DFT results

LiPt6Cd (No. 123) by PET-OMAD-S (machine-learned potential) -> bulk modulus 202 GPa
Al3PAs2 (No. 8) by HSE06@PBE -> calculated band gap 2.13 eV
PdCr2RuP4 (No. 164) by DFT (PBEsol) -> density of states within about 0.2 eV of the Fermi level 0.570 states/eV per atom
IrNi3GeSi3 (No. 146), at 4.5 GPa by PET-MAD-S 1.6 (machine-learned potential) -> volume 11.8 Å³ per atom